DFT results

compound & system & method & remark & result \\
\hline
fluorinated monoclinic HfO$_{2}$($\bar{1}$11) with a surface F density of 18.3 × 10¹⁴ cm⁻² & C atom (bonded to H, 2 C and Mg; C-C 1.39 to 1.49 Å, C-Mg 2.28 Å) of intact adsorbed MgCp2, adsorbed at an areal density of 0.76/nm² & r²SCAN ΔSCF on r²SCAN+rVV10 geometries & its lab check passed, but had no case like this; the surface is metastable, as it has a lower form; partly dissociated, with a bond stretched by over 18%; a bond of the surface opens & C 1s core-level binding energy (CLBE, from the surface's pre-adsorption vacuum level, aligned to one measured peak) 291.01 eV \\
a-Al$_{2}$O$_{3}$ functionalized with OH at 7.2 groups/nm² & C atom (in a molecule with no bond to the surface; bonded to 3 H and Si; one of 3 alike) of intact adsorbed SiMe3(NEt2), adsorbed at an areal density of 0.90/nm² & HSE06 ΔSCF on r²SCAN+rVV10 geometries & its lab check passed, but had no case like this; one small patch, and a learned potential made the glass; the surface is metastable, as it has a lower form & C 1s core-level binding energy (CLBE, from the surface's pre-adsorption vacuum level, aligned to one measured peak) 289.25 eV \\
adsorbate-free β-Si$_{3}$N$_{4}$(0001) & C atom (bonded to O and 2 C, and to N of the surface; one of 2 alike) of intact adsorbed hexafluoroacetylacetone (enol), adsorbed at an areal density of 0.67/nm² & HSE06 ΔSCF on r²SCAN+rVV10 geometries & its lab check passed, but had no case like this; the surface is metastable, as it has a lower form; at best metastable, as a reacted form is lower & C 1s core-level binding energy (CLBE, from the surface's pre-adsorption vacuum level, aligned to one measured peak) 294.20 eV \\
Si(100)-(2×1), with one F on each dimer atom & C atom (in C6H18N3Ti; bonded to 3 H and N; one of 6 alike) of reacted Ti(NMe2)4 (split into C6H18FN3Ti (with F from the slab, with no bond to the surface) and C2H6N (on Si)), coverage 0.85 per nm² & r²SCAN ΔSCF on r²SCAN+rVV10 geometries & its lab check passed, but had no case like this; other products may be lower & C 1s core-level binding energy (CLBE, from the surface's pre-adsorption vacuum level, aligned to one measured peak) 291.45 eV \\
hydroxylated wurtzite ZnO(0001), with 5.6 bridging OH per nm² & C atom (in C6H15InN; bonded to 2 H and 2 C) of the adsorbed product of the step O-H* + InMe2(dmp) → O-InMe(dmp)* + CH4 (dmp = 3-dimethylaminopropyl), coverage 0.92 per nm² & r²SCAN ΔSCF on r²SCAN+rVV10 geometries & its lab check passed, but had no case like this; the slab has an unscreened polarization field; the slab's own field lowers the top's lines by roughly 0.2 eV against the substrate's; the product may have lower forms & C 1s core-level binding energy (CLBE, from the surface's pre-adsorption vacuum level, aligned to one measured peak) 288.33 eV \\
clean (100) surface of TiN & C atom (in C4H10AlO; bonded to 3 H and C; one of 2 alike) of the adsorbed product of the step AlMe2(OiPr) → AlMe(OiPr)* + Me*, adsorbed at an areal density of 0.86/nm² & PBEsol ΔSCF on r²SCAN+rVV10 geometries & its lab check passed, but had no case like this; the program warned about the relaxation's electronic state; the product may have lower forms; the hole is probably overscreened in this small cell; a charge-transfer final state, so the main line may lie higher & E$_{B}$(C 1s) (E$_{F}$ = 0, calibrated to one experimental line) 286.21 eV \\
Cu(111) (clean surface) & C atom (bonded to O and Co; one of 2 alike) of intact adsorbed Co2(CO)8, adsorbed at an areal density of 1.14/nm² & PBEsol ΔSCF on r²SCAN+rVV10 geometries & its lab check passed, but had no case like this; at best metastable, as a reacted form is lower; a charge-transfer final state, so the main line may lie higher & E$_{B}$(C 1s) (E$_{F}$ = 0, calibrated to one experimental line) 286.67 eV \\
α-cristobalite SiO2(101) with 4.9 single silanols per nm² & C atom (in C3H9O2Si; bonded to 3 H and Si) of the adsorbed product of the step O-H* + SiMe(OMe)3 → O-SiMe(OMe)2* + MeOH, coverage 0.61 per nm² & r²SCAN ΔSCF on r²SCAN+rVV10 geometries & its lab check passed, but had no case like this; the product may have lower forms & C 1s core-level binding energy (CLBE, from the surface's pre-adsorption vacuum level, aligned to one measured peak) 290.55 eV \\
bare β-Ga2O3(010) & C atom (bonded to O and 2 C) of intact adsorbed acetylacetone (enol), coverage 0.73 per nm² & PBEsol ΔSCF on r²SCAN+rVV10 geometries & its lab check passed, but had no case like this; the surface is metastable, as it has a lower form; at best metastable, as a reacted form is lower; a bond of the surface opens; less sure, as electrons probably drifted into a level that the hole pulls down & C 1s core-level binding energy (CLBE, from the surface's pre-adsorption vacuum level, aligned to one measured peak) 292.71 eV \\
Al(111) (clean surface) & C atom (bonded to H and 2 O, and to Al of the surface) of intact adsorbed HCOOH, adsorbed at an areal density of 0.91/nm² & RPBE ΔSCF on r²SCAN+rVV10 geometries & its lab check passed, but had no case like this & E$_{B}$(C 1s) (E$_{F}$ = 0, calibrated to one experimental line) 286.36 eV \\
GaN(0001), with OH on three in four of the top Ga atoms and H2O on the rest & C atom (in C6H8N, which has no bond to the surface; bonded to 2 C and N) of reacted aniline (turned into C6H8N (with H from the slab, with no bond to the surface)), coverage 0.95 per nm² & r²SCAN ΔSCF on r²SCAN+rVV10 geometries & its lab check passed, but had no case like this; the slab has an unscreened polarization field; the surface is metastable, as it has a lower form; the slab's own field lowers the top's lines by roughly 0.2 eV against the substrate's; other products may be lower & C 1s core-level binding energy (CLBE, from the surface's pre-adsorption vacuum level, aligned to one measured peak) 291.25 eV \\
W(110) (clean surface) & C atom (bonded to 3 H and N; one of 4 alike) of intact adsorbed Hf(NEtMe)4, adsorbed at an areal density of 0.67/nm² & PBEsol ΔSCF on r²SCAN+rVV10 geometries & its lab check passed, but had no case like this & E$_{B}$(C 1s) (E$_{F}$ = 0, calibrated to one experimental line) 285.38 eV \\
clean, distorted cubic TaN(100) surface & C atom (bonded to F and 2 C) of intact adsorbed hexafluorobutadiene, adsorbed at an areal density of 0.65/nm² & PBEsol ΔSCF on r²SCAN+rVV10 geometries & its lab check passed, but had no case like this; the thin slab distorts; the surface is metastable, as it has a lower form; the slab is probably too thin, so it may be 0.4 eV off; at best metastable, as a reacted form is lower & E$_{B}$(C 1s) (E$_{F}$ = 0, calibrated to one experimental line) 286.87 eV \\
Ru(0001), with a full layer of H in fcc hollows & C atom (in a molecule with no bond to the surface; bonded to 3 H and N; one of 4 alike) of intact adsorbed SiMe2(NMe2)2, coverage 0.99 per nm² & PBEsol ΔSCF on r²SCAN+rVV10 geometries & its lab check passed, but had no case like this; at best metastable, as a reacted form is lower & E$_{B}$(C 1s) (E$_{F}$ = 0, calibrated to one experimental line) 285.23 eV \\
Ge(100)-(2×1), with one OH and one H on each dimer, and every OH on the same side of the row & C atom (in CH3; bonded to 3 H, and to Ge of the surface) of reacted InMe3 (split into C2H6In (on O) and CH3 (on Ge)), coverage 0.78 per nm² & PBEsol ΔSCF on r²SCAN+rVV10 geometries & its lab check passed, but had no case like this; other products may be lower & C 1s core-level binding energy (CLBE, from the surface's pre-adsorption vacuum level, aligned to one measured peak) 288.84 eV \\
Pd(111) (clean surface) & C atom (in C6H18N3Ti; bonded to 3 H and N; one of 6 alike) of the adsorbed product of the step Ti(NMe2)4 → Ti(NMe2)3* + NMe2*, adsorbed at an areal density of 0.95/nm² & RPBE ΔSCF on r²SCAN+rVV10 geometries & its lab check passed, but had no case like this; the product may have lower forms & E$_{B}$(C 1s) (E$_{F}$ = 0, calibrated to one experimental line) 285.24 eV \\
hydroxyl-covered anatase TiO$_{2}$(001) with a terminal OH density of 4.7 × 10¹⁴ cm⁻² & C atom (in C6H16N2Ti; bonded to 2 H, N and C; one of 2 alike) of the adsorbed product of the step O-H* + O-Ti(NEtMe)3* → (O)2Ti(NEtMe)2* + HNEtMe (earlier: Ti(NEtMe)4 binds at O-H and loses NEtMe as HNEtMe), adsorbed at an areal density of 0.78/nm² & r²SCAN ΔSCF on r²SCAN+rVV10 geometries & its lab check passed, but had no case like this; the real surface's full reconstruction is left out; the product may have lower forms & C 1s core-level binding energy (CLBE, from the surface's pre-adsorption vacuum level, aligned to one measured peak) 290.98 eV \\
a-InGaZnO$_{4}$ functionalized with OH at 6.9 groups/nm² & C atom (in C12H29N3Ta; bonded to N and 3 C) of the adsorbed product of the step O-H* + Ta(NtBu)(NEt2)3 → O-Ta(NtBu)(NEt2)2* + HNEt2, adsorbed at an areal density of 0.86/nm² & r²SCAN ΔSCF on r²SCAN+rVV10 geometries & its lab check passed, but had no case like this; one small patch, and a learned potential made the glass; the surface is metastable, as it has a lower form; the product may have lower forms & C 1s core-level binding energy (CLBE, from the surface's pre-adsorption vacuum level, aligned to one measured peak) 290.31 eV \\
hydroxylated monoclinic ZrO2(-111), with 2.3 terminal OH, 2.3 bridging OH and 2.3 H2O per nm² & C atom (in C2H5Zn; bonded to 3 H and C) of the adsorbed product of the step O-H* + ZnEt2 → O-ZnEt* + C2H6, coverage 0.75 per nm² & r²SCAN ΔSCF on r²SCAN+rVV10 geometries & its lab check passed, but had no case like this; the product may have lower forms & C 1s core-level binding energy (CLBE, from the surface's pre-adsorption vacuum level, aligned to one measured peak) 289.42 eV \\
bare Pnma-NiSi(010) (shortest cell edge along b) & C atom (bonded to 3 H and Si; one of 3 alike) of intact adsorbed SiMe3(OH), adsorbed at an areal density of 0.89/nm² & PBEsol ΔSCF on r²SCAN+rVV10 geometries & its lab check passed, but had no case like this; the thin slab distorts; the surface is metastable, as it has a lower form; the hole is probably overscreened in this small cell & E$_{B}$(C 1s) (E$_{F}$ = 0, calibrated to one experimental line) 284.69 eV \\
GaAs(110) with one OH on each surface Ga atom and one H on each surface As atom & C atom (in C2H6Al; bonded to 3 H and Al; one of 2 alike) of the adsorbed product of the step O-H* + AlMe3 → O-AlMe2* + CH4, adsorbed at an areal density of 0.74/nm² & r²SCAN ΔSCF on r²SCAN+rVV10 geometries & its lab check passed, but had no case like this; the surface is metastable, as it has a lower form; the product may have lower forms & C 1s core-level binding energy (CLBE, from the surface's pre-adsorption vacuum level, aligned to one measured peak) 287.51 eV \\
Mo(110) (clean surface) & C atom (bonded to 3 H and N; one of 4 alike) of intact adsorbed SiH2(NMe2)2, adsorbed at an areal density of 0.89/nm² & PBEsol ΔSCF on r²SCAN+rVV10 geometries & its lab check passed, but had no case like this & E$_{B}$(C 1s) (E$_{F}$ = 0, calibrated to one experimental line) 285.73 eV \\
orthorhombic-phase Hf$_{0.5}$Zr$_{0.5}$O$_{2}$ with TiN(111) top and bottom electrodes and 5.6 O atoms added per nm² & added C atom (bonded to 6 Ti at 2.05 to 2.10 Å; 1.1 Å into the electrode from the electrode's outer plane that the polarization points towards) at C on N's site (1.1 Å into the electrode from the electrode's outer plane that the polarization points towards) in a stack & PBEsol ΔSCF on r²SCAN geometries & atoms' shifts narrowly missed their lab check; one small model of the interface; the oxide has a head-to-head domain wall & C 1s core-electron binding energy (CEBE) from the Fermi level, with one-line calibration to experiment 282.79 eV \\
clean rutile SnO$_{2}$(110) surface & C atom (in C5HF6O2; bonded to 3 F and C; one of 2 alike) of reacted hexafluoroacetylacetone (enol) (split into C5HF6O2 (on Sn) and H (on O)), adsorbed at an areal density of 0.78/nm² & r²SCAN ΔSCF on r²SCAN+rVV10 geometries & its lab check passed, but had no case like this; other products may be lower & C 1s core-level binding energy (CLBE, from the surface's pre-adsorption vacuum level, aligned to one measured peak) 298.01 eV \\